Simulation summary

Calculations on triclinic VULiO6 (P-1, no. 2) with r2SCAN + SOC yield a valence spin splitting of 0.00 meV, a valence spin splitting coefficient α of 0.00 eV Å, a conduction spin splitting of 0.00 meV and a conduction spin splitting coefficient α of 0.00 eV Å.
With r2SCAN+rVV10, we obtain for rhombohedral AgAcSeS (R-3m, no. 166) a volume of 27.0 Å³ per atom.
With r2SCAN+U+rVV10, we obtain for Ni3Si2O5(OH)4 (P31m) a field gradient Vzz (Ni) of -1.44 ×10²¹ V/m², a field gradient's asymmetry (Ni) of 0.65, a quadrupole coupling size (Ni) of 5.62 MHz, a highest NQR line (Ni) of 3.00 MHz, a field gradient Vzz (Si) of -1.96 ×10²¹ V/m² and a field gradient's asymmetry (Si) of 0.00.
With r2SCAN, we obtain for apatite-type Sr5As3O12F a field gradient Vzz (As) of 0.57 ×10²¹ V/m², a field gradient's asymmetry (As) of 0.43, a quadrupole coupling size (As) of 4.27 MHz, a highest NQR line (As) of 2.20 MHz, a field gradient Vzz (F) of -1.10 ×10²¹ V/m² and a field gradient's asymmetry (F) of 0.00.